Calculated properties

LiHf3O6 (lithium hafnium oxide) (space group #8)
functional: MACE-MPA-0 (machine-learned potential)
volume per atom: 12.4 Å³ per atom

Sr3SiO (space group #221), using the Ca3SiO cell parameters
functional: DFT-PBEsol
average DOS within approximately ±0.2 eV of the Fermi level: 0.045 states/eV per atom